DFT results

Task: estimate the DFT-r2SCAN result for an O atom (bonded to 2 Ga and 1 Zn; 3.04 Å from the defect) at interstitial H (charge -1; as a hydroxyl; nearest metals Zn at 2.3 Å, Ga at 2.3 Å, Ga at 2.4 Å, Ga at 2.7 Å and Ga at 3.0 Å) in amorphous Ga-Zn oxide (Ga:Zn = 5:1) (remark: not checked against measurements; a learned potential made the glass; metals trap two of the electrons; includes a lasting rearrangement of the glass; without the cell's charged background, about 0.2 eV higher per unit of positive charge; with the core hole its sign may differ).
Answer: initial-state O 1s binding-energy shift (relative to its element's mean in the defect-free film) -0.13 eV and initial-state O 1s binding-energy shift (relative to the same atom without the defect) -0.10 eV

Task: estimate the harmonic transition-state theory on rev-vdW-DF2 result for SiH4* → SiH3* + H* on Si-terminated RhSi(011) (MnP type, b < a < c) with 8.8 Cl nm⁻² preadsorbed (A = 1.58 nm²) (remark: this method missed its lab check on clean surfaces' barriers; the saddle is mainly another motion than the bond's breaking).
Answer: log10 of the forward rate constant in s⁻¹ (200 °C) 7.4, log10 of the forward rate constant in s⁻¹ (300 °C) 8.0, log10 of the forward rate constant in s⁻¹ (400 °C) 8.3 and log10 of the backward rate constant in s⁻¹ (300 °C, per site at unit coverages) 0.8

Q: What does DFT-r2SCAN give for an O atom (bonded to 3 Ga; 2.80 Å from the defect) at interstitial H (charge -1; as a hydroxyl; nearest metals Ga at 2.2 Å, Ga at 2.2 Å, Zn at 2.4 Å, Ga at 2.9 Å and Ga at 3.1 Å) in amorphous gallium zinc oxide with an atomic Ga:Zn ratio of 2:1 (remark: not checked against measurements; a learned potential made the glass; metals trap two of the electrons; without the cell's charged background, about 0.2 eV higher per unit of positive charge; with the core hole its sign may differ)?
A: The initial-state O 1s binding-energy shift (relative to its element's mean in the defect-free film) is 0.33 eV and the initial-state O 1s binding-energy shift (relative to the same atom without the defect) is -0.74 eV.

Task: estimate the r²SCAN+rVV10 on rescaled rev-vdW-DF2 geometries result for one Ir atom replacing an Ti atom in the topmost plane of the C54-TiSi2(131) surface terminated by both Si and Ti (c > b > a cell setting) (remark: the same calculation in rev-vdW-DF2 missed its lab check on pure metals).
Answer: substitution energy (Ir taken from solid Ir, Ti returned to solid Ti) -0.76 eV and segregation energy (from the like site 4.6 Å deep, negative if this site is favored) -1.23 eV

Q: What does RPBE//rev-vdW-DF2 give for surface reaction Ir(CH3C(O)CHC(CH2)O)(C2H4)2* = Ir(C2H4)2* + CH3C(O)CHC(CH2)O* at Ir(100) (remark: a bond is so stretched that an adsorbate may be little more than its pieces; the barrier may be too low, as DFT didn't follow the whole path)?
A: The activation barrier from the adsorbed reactant is 0.39 eV.

Task: estimate the harmonic transition-state theory on optB88-vdW//rev-vdW-DF2 result for N2H4* dissociation to 2 NH2* on Rh(100) (remark: the same calculation in rev-vdW-DF2 missed its lab check on barriers).
Answer: log10 of the forward rate constant in s⁻¹ (200 °C) 10.5, log10 of the forward rate constant in s⁻¹ (300 °C) 11.0, log10 of the forward rate constant in s⁻¹ (400 °C) 11.4, log10 of the backward rate constant in s⁻¹ (300 °C, per site at unit coverages) -6.0 and log10 of the reaction probability per collision from the gas (300 °C) 0.0

Q: What does PBEsol on r²SCAN geometries give for Nb impurity in TiSi (Pnma) (rich limits from the elemental reference phases or the onset of spontaneous vacancy formation, neglecting secondary compound phases) (remark: not checked against measurements; this route is in doubt)?
A: The equilibrium activation energy of diffusion as an interstitial, from its most stable site (Ti-rich) is 6.37 eV and the equilibrium activation energy of diffusion as an interstitial, from its most stable site (Si-rich) is 8.08 eV.

Task: estimate the DFT-r2SCAN result for a Zn atom (bonded to 4 O; 3.84 Å from the defect) at interstitial H (charge -1; as H on metal; nearest metals Zn at 1.7 Å, Ga at 1.8 Å, In at 2.6 Å, Ga at 3.0 Å and Zn at 3.0 Å) in amorphous In-Ga-Zn oxide (In:Ga:Zn = 2:1:3) (remark: not checked against measurements; a learned potential made the glass; usually not the lowest form at this charge; without the cell's charged background, about 0.2 eV higher per unit of positive charge; with the core hole its sign may differ).
Answer: initial-state Zn 1s binding-energy shift (relative to its element's mean in the defect-free film) -0.40 eV and initial-state Zn 1s binding-energy shift (relative to the same atom without the defect) 0.02 eV

Task: estimate the r²SCAN on rescaled PBEsol geometries result for a freestanding (111) thin film (t = 1.13 nm) of Pt (Fm-3m) (5-atomic-layer slab, ordered Cl adsorption on the top side at a coverage of 7.5 × 10¹⁴ atoms/cm²) (remark: not checked against measurements; the adsorbed atoms are so close that they probably repel and overlap).
Answer: adsorption energy per Cl atom (against ½ Cl2, negative if bound, without zero-point energy) -1.00 eV

Q: What does RPBE on r²SCAN+rVV10 geometries give for an MFM capacitor at V = 0 (film: Pca21 Hf0.5Zr0.5O2 (001), both electrodes: Mo (110)) (8 cation planes thick, ordered alloy, bcc Mo strained to fit the film, abrupt single-domain model, polarization counted from cubic fluorite, with La in place of all the outermost cations and 1/2 O removed for each outermost cation at its top interface, at the bottom electrode) (remark: the same calculation in r2SCAN+rVV10 missed its lab check; includes any change in the interface's bonding)?
A: The change in the electron barrier on polarization switching (pointing away from the electrode minus toward it) is 0.09 eV.

Task: estimate the DFT-r2SCAN result for an In atom (bonded to 6 O; 2.87 Å from the defect) at interstitial H (charge -1; as a hydroxyl; nearest metals Zn at 2.4 Å, Zn at 2.7 Å, Zn at 2.7 Å, In at 2.8 Å and In at 2.9 Å) in amorphous In-Zn oxide (In:Zn = 2:1) (remark: not checked against measurements; a learned potential made the glass; it may ionize in a larger cell; metals trap two of the electrons, and in HSE06 such forms are almost never as stable as charge +1; includes a lasting rearrangement of the glass; without the cell's charged background, about 0.2 eV higher per unit of positive charge; with the core hole its sign may differ).
Answer: initial-state In 1s binding-energy shift (relative to its element's mean in the defect-free film) -0.21 eV and initial-state In 1s binding-energy shift (relative to the same atom without the defect) -0.13 eV

Q: What does ωB97X-D3(BJ) give for the transition state of the gas-phase protolysis Ru(CH2CHCH2)2(cod) + HCOOH → Ru(CH2CHCH2)(HCOO)(cod) + CH3CHCH2 (singlet path; cod: 1,5-cyclooctadiene)?
A: The Ru-C distance (breaking bond) is 2.07 Å, the Ru-C Mayer bond order (breaking bond) is 1.99, the H-O distance (breaking bond) is 1.28 Å, the H-O Mayer bond order (breaking bond) is 0.41, the Ru-O distance (forming bond) is 2.16 Å and the Ru-O Mayer bond order (forming bond) is 0.46.

Q: What does DFT-r2SCAN give for Sc on Hf's site next to interstitial Li in monoclinic HfO2 (P21/c) (charge 0) (remark: such values missed their lab check, which had only other elements)?
A: The initial-state Hf 4f binding-energy shift from the perfect crystal (one atom 3.0 Å from the defect's centre) is 0.00 eV, the initial-state Hf 4f binding-energy shift from the perfect crystal (mean over 2 atoms 3.4 Å from the defect's centre) is 0.01 eV and the initial-state Hf 4f binding-energy shift from the perfect crystal (one atom 3.7 Å from the defect's centre) is 0.10 eV.

Task: estimate the HSE06 on r²SCAN geometries result for an O atom (bonded to 4 Zn; 3.20 Å from the defect) at interstitial H (charge -1; as H on metal; nearest metals Zn at 1.6 Å, Zn at 1.7 Å, Zn at 2.8 Å, Zn at 3.1 Å and Zn at 3.2 Å) in amorphous indium zinc oxide with an atomic In:Zn ratio of 1:3 (remark: such values missed their lab check; a learned potential made the glass; usually not the lowest form at this charge; includes a lasting rearrangement of the glass; the sign means little, as η is near 1).
Answer: quadrupole coupling C_Q of ¹⁷O -3.11 MHz

Task: estimate the DD-r²SCAN result for a B vacancy defect in hexagonal BN (M_tot = 1 μ_B at q = 0, M_tot = 2 μ_B at q = -1) (remark: may be a broken-symmetry spin state; such values missed their lab check).
Answer: vertical emission energy if radiative (electron capture at charge 0) 3.78 eV, vertical photoionization energy (electron release from charge -1) 4.75 eV, vertical emission energy if radiative (hole capture at charge -1) 1.98 eV and vertical photoionization energy (hole release from charge 0) 2.95 eV

Task: estimate the r²SCAN+rVV10 result for a C atom (bonded to 3 H and Ga; one of 2 alike) of intact adsorbed GaMe3 on uncovered (0001) face of cobalt (at a coverage of 1.19/nm²) (remark: at best metastable, as a reacted form is lower).
Answer: shortest bond length C-H 1.09 Å, longest bond length C-H 1.10 Å, bond length C-Ga 2.00 Å and height above the adsorbate-free surface's top heavy atom 3.0 Å